Calculations on gaseous IrCl2(NH2)⁻ (doublet, anion of: amidodichloroiridium) with ωB97X-D3(BJ) yield an Ir–Cl distance (center to ligand) of 2.337 Å, an Ir–N separation of 1.861 Å, a θ_Cl-Ir-Cl of 172 ° and a Cl–Ir–N valence angle of 94 °. Calculations on the reactant complex of the gas-phase abstraction IrCl3 + H → IrCl2 + HCl (quartet) with ωB97X-D3(BJ) yield an interatomic distance R(Ir-Cl) for the bond cleaved during the reaction of 2.20 Å, a Mayer bond order of the Ir–Cl bond broken in the reaction of 1.13, a H–Cl separation for the bond created by the reaction of 2.59 Å and a MBO of the H–Cl bond that forms in the reaction of 0.04. Calculations on the gas-phase ligand exchange IrF6 + BCl3 → IrClF5 + BCl2F with ωB97X-D3(BJ) yield a r(Ir–Cl) for the bond formed in the first product of 2.19 Å, an Ir–Cl Mayer bond order in the first product (new bond) of 1.17, an Ir Hirshfeld charge (first product) of 0.78 e, a r_B–F (new bond in product 2) of 1.32 Å, a BO_Mayer(B–F) of the new bond in product 2 of 1.27 and a Hirshfeld (stockholder) charge on the second product's B atom of 0.25 e. Calculations on the exchange reaction IrCl3(g) + BH3(g) → IrHCl2(g) + BH2Cl(g) with ωB97X-D3(BJ) yield a reacting Ir-Cl bond length in reactant 1 of 2.18 Å, a Mayer bond order (MBO) of the reactive Ir–Cl bond in the first reactant of 1.14, a net charge on the Ir atom in reactant 1 by Hirshfeld partitioning of 0.28 e, a B–H interatomic distance for the bond undergoing reaction in the second reactant of 1.20 Å, a B-H Mayer BO (reacting bond, reactant 2) of 0.98 and a net atomic charge of B in the second reactant from Hirshfeld analysis of 0.18 e. With ωB97X-D3(BJ), we obtain for the reactant complex of the gas-phase abstraction IrCl(CO)3 + H → Ir(CO)3 + HCl (doublet) an interatomic distance R(Ir-Cl) for the bond cleaved during the reaction of 2.34 Å, a Mayer bond order of the Ir–Cl bond broken in the reaction of 0.73, a H–Cl separation for the bond created by the reaction of 2.93 Å and a MBO of the H–Cl bond that forms in the reaction of 0.00. With ωB97X-D3(BJ), we obtain for gaseous IrCl2⁺ (quintet, cation of: iridium dichloride) an Ir–Cl distance (center to ligand) of 2.158 Å and a θ_Cl-Ir-Cl of 180 °. Calculations on gaseous IrClBr3 (name: tribromochloroiridium) with ωB97X-D3(BJ) (remark: a ground state's spin is unsure) yield an Ir–Cl separation of 2.223 Å, a shortest centre–ligand Ir–Br bond distance of 2.317 Å, a center-to-ligand d<sub>max</sub>(Ir–Br) of 2.350 Å, a smallest angle between two Ir–Br bonds at the same Ir atom of 100 °, a widest Br–Ir–Br angle of 103 ° and a minimum bond angle θ(Br–Ir–Cl) of 102 °. Calculations on an intermediate formed when IrCl(CO)<sub>3</sub> undergoes gas-phase ligand exchange with AlH(CH<sub>3</sub>)<sub>2</sub> to yield IrH(CO)<sub>3</sub> and Al(CH<sub>3</sub>)<sub>2</sub>Cl (off-pathway species, S = 0, with both reactant-side and product-side bonds) with ωB97X-D3(BJ) yield an interatomic distance R(Ir-Cl) for the bond cleaved during the reaction of 2.63 Å, a Mayer bond order of the Ir–Cl bond broken in the reaction of 0.20, an interatomic distance R(Al-H) for the bond cleaved during the reaction of 1.90 Å, a Mayer bond order of the Al–H bond broken in the reaction of 0.26, an Ir–H separation for the bond created by the reaction of 1.67 Å and a MBO of the Ir–H bond that forms in the reaction of 0.57.